DFT results

Within LDA, MoTaSe₄ [P-6m2] (remark: doubtful: it includes the strain energy of another functional's geometry) is found to have a ΔEf of -0.76 eV per atom.
NaCdBO₃ [C2/c] was studied in PBEsol+D3(BJ) (remark: doubtful: it includes the strain energy of another functional's geometry), where its ΔEf equals -1.85 eV per atom.